{"compound": "Sn2SSeTe2", "space_group": "P2", "method": "GGA-PBEsol", "mean atomic volume [Å3/atom]": 30.4}
{"compound": "Ni7Hf", "space_group": "P-6m2", "method": "MACE-MPA-0 (machine-learned potential)", "mean atomic volume [Å3/atom]": 11.9}
{"compound": "Ga3PdPt2LaCa2", "space_group": "Amm2", "system": "at 3 GPa", "method": "GGA-PBEsol", "mean atomic volume [Å3/atom]": 19.3}
{"compound": "MnNF", "space_group": "Pmn21", "method": "DFT-LDA", "mean atomic volume [Å3/atom]": 9.3}